[transition-state theory on RPBE-D3(0) on r2SCAN+rVV10 geometries] one N atom on free-standing graphene with a 21.8° tilt boundary of pentagons and heptagons (remark: not checked against measurements; bonds of the sheet break open; only between two bound sites, not for getting free; leaving the opening costs more; rough, by a factor of ten or more; no tunnelling): log10 of the jump frequency in s⁻¹ from the landing site over the through-membrane barrier at 25 °C = -7.7, log10 of the jump frequency in s⁻¹ from the landing site over the through-membrane barrier at 400 °C = 3.8
[transition-state theory on rev-vdW-DF2 on r2SCAN+rVV10 geometries] one HF molecule on free-standing graphene with a four-atom hole (one C and its three neighbours) (remark: not checked against measurements; assumes that the spin changes freely; rough, by a factor of ten or more; no tunnelling): log10 of the through-sheet barrier-crossing rate (s⁻¹ per pore, from the gas phase at 1 bar, 25 °C) = -32.0, log10 of the through-sheet barrier-crossing rate (s⁻¹ per pore, from the gas phase at 1 bar, 400 °C) = -11.4
[transition-state theory on HSE06-D3(BJ) on r2SCAN+rVV10 geometries] single F atom on free-standing graphene, divacancy with 4 rim C → N substitutions (remark: not checked against measurements; the atom probably desorbs more easily than it passes; rough, by a factor of ten or more; no tunnelling): log10 of the jump frequency in s⁻¹ from the landing site over the through-membrane barrier at 25 °C = -21.8, log10 of the jump frequency in s⁻¹ from the landing site over the through-membrane barrier at 400 °C = -2.7